Calculated properties

| Crystal | Symmetry | System | Method | Remark | Result | measured |
|---|---|---|---|---|---|---|
| wurtzite beryllium monoxide | P63mc | - | AM05 | doubtful: it includes the strain energy of another functional's geometry | formation energy per atom -2.7 eV per atom | formation enthalpy = -145.7 kcal/mol (bromellite) |
| SnPt3S2Se6 | - | two-dimensional crystal | PET-OMat-S (machine-learned potential) | - | formation energy per atom -0.4 eV per atom | - |
| zinc-blende gallium monoarsenide | F-43m | (110)-oriented surface, 10.0 Å film | PBEsol | - | average nearest-neighbor distance 2.450 Å; vertical distance between the film's topmost and bottommost nuclei 8.521 Å; minimum distance between any two atoms 2.432 Å | - |
| WMo | Cmmm | (010)-oriented surface, 11.2 Å film | r2SCAN+rVV10 | - | near-Fermi-level density of states (DOS, window half-width ≈ 0.2 eV) 0.659 states/eV per atom | - |